The (011) surface of WRePt2 (space group Pmm2) was studied in r2SCAN, where its surface energy equals 2.97 J/m². Within r2SCAN, the (010) surface of La2TiO5 (space group Pnma) is found to have a surface energy of 0.84 J/m². The (51-1) surface of Y2Hf7N10 (space group C2/m) was studied in r2SCAN, where its surface energy equals 1.36 J/m². Within r2SCAN, the (211) surface of L10 PdZn (space group P4/mmm) is found to have a surface energy of 1.58 J/m².